DFT results

| Formula | Case | Method | Remark | ¹⁷O quadrupolar coupling constant C_Q [MHz] |
|---|---|---|---|---|
| non-crystalline InGaZnO4 | O atom (bonded to 1 Ga and 2 Zn; 3.22 Å from the defect) at an O vacancy holding two H (charge 0; as two H on metals; the missing O was bonded to 2 In, 1 Ga and 1 Zn; nearest metals Ga at 2.1 Å, In at 2.2 Å, Zn at 2.3 Å, In at 2.5 Å and Zn at 3.2 Å) | HSE06 on r2SCAN geometries | such values missed their lab check; a learned potential made the glass | 5.15 |